Simulation summary

Si5C5H2(10-11) in #156 was studied in r²SCAN+rVV10 (remark: may be polar), where its surface energy equals 3.13 J/m².
Bi2CaO6(0001) in #162 was studied in r2SCAN meta-GGA, where its surface energy equals 0.72 J/m².
Within r2SCAN meta-GGA, GeHfZr2(120) in #86 is found to have a surface energy of 1.81 J/m².
Within r2SCAN meta-GGA, Ni5Sb5Ti4(210) in #82 (no spin) is found to have a surface energy of 1.52 J/m².
Within r2SCAN meta-GGA, Al2Hg2Li4S9Si(11-3) in #5 is found to have a surface energy of 0.52 J/m².
Be4Cu3Pt(110) in #229 was studied in r2SCAN meta-GGA, where its surface energy equals 1.75 J/m².
Within r²SCAN+rVV10, As2MgO6(10-11) in #162 is found to have a surface energy of 1.25 J/m².
Within r²SCAN+rVV10, Ba4Sb2Te(100) in #122 (remark: may be polar) is found to have a surface energy of 0.73 J/m².
Mo8N16Sc3(10-14) in #166 was studied in r2SCAN meta-GGA, where its surface energy equals 2.24 J/m².
Within r2SCAN meta-GGA, Li13N12Zn11(010) in #1 is found to have a surface energy of 1.09 J/m².
Within r2SCAN meta-GGA, the (210) surface of TaIrAs in Pnma is found to have a surface energy of 0.76 J/m².
Within r2SCAN meta-GGA, Ba2Cu5Si2(001) in #63 is found to have a surface energy of 0.69 J/m².
Within r²SCAN+U+rVV10, the (100) surface of CuGeO3 in P21/m (another cut) is found to have a surface energy of 0.38 J/m².
Within r2SCAN meta-GGA, NiPd2Te2(01-12) in #150 (no spin) is found to have a surface energy of 0.58 J/m².
The (101) surface of NaLiMgGeSe4 in I-4 was studied in r²SCAN+rVV10 (remark: may be polar), where its surface energy equals 0.49 J/m².
CaSnTe2(010) in #63 was studied in r²SCAN+rVV10, where its surface energy equals 0.19 J/m².